Calculated properties

At the DFT-r2SCAN level, tetragonal Sr$_{5}$Si$_{2}$Bi (No. 140) shows an electron count per formula unit in the interstitial region of 0.33.